First-principles data

Crystal; System; Method; Remark; ⁹¹Zr Fermi contact term A_iso [MHz]
monoclinic ZrO2; molybdenum atom occupying a zirconium lattice site (Mo_Zr), charge +1, spin 1/2, about C1 symmetry, nucleus: Zr with 7 O at 2.05 to 2.27 Å, 3.43 Å from the atom with the most spin; DFT-HSE06; "hardly checked against measurements for such a metal; the isotropic part is numerically unsure by about 3 MHz; the isotropic part lacks core polarization"; -15.7